First-principles data

Calculations on ordered BeCd$_{0.5}$Zn$_{0.5}$Te$_2$ (I-4) with r2SCAN+D4 yield an E$_{form}$ of -0.49 eV per atom.
Calculations on Cs2Pb2Cl5Br (Amm2) with r2SCAN+SOC yield an E$_{form}$ of -1.69 eV per atom.
With hybrid DFT (HSE06), we obtain for K2NaAsBr2Cl4 (No. 139) an E$_{form}$ of -1.39 eV per atom.
Calculations on ordered KAgSe$_{0.5}$Te$_{0.5}$ (P-6m2) with DFT (PBEsol) yield an E$_{form}$ of -0.62 eV per atom.
Calculations on SnInCu$_6$ (Fm-3m) with WC (remark: doubtful: it includes the strain energy of another functional's geometry) yield an E$_{form}$ of 0.03 eV per atom.
With hybrid DFT (HSE06), we obtain for GaBiS4 (Cmmm) an E$_{form}$ of 0.03 eV per atom.
Calculations on CdFrCl$_3$ (Pm-3m) with DFT (r2SCAN) yield an E$_{form}$ of -1.77 eV per atom.
Calculations on CdRb$_2$O$_2$ (Ibam) with r2SCAN+D3(BJ) yield an E$_{form}$ of -1.27 eV per atom.
Experimentally, SrZrO3 (Pnma) has a formation enthalpy of -1767.3 kJ/mol, or -3.6634 eV/atom (298 K). Calculations on orthorhombic SZO (Pnma) with SevenNet-0 (machine-learned potential) yield an E$_{form}$ of -3.28 eV per atom.
With TPSS, we obtain for SnAgMg$_6$ (P4/mmm) an E$_{form}$ of -0.11 eV per atom.
With DFT (r2SCAN), we obtain for ordered Cd$_{0.4}$Hg$_{0.2}$Zn$_{0.4}$Te (R3m) an E$_{form}$ of -0.47 eV per atom.
Calculations on cadmium metastannate (P2$_1$/m) with hybrid DFT (HSE06) yield an E$_{form}$ of -1.41 eV per atom.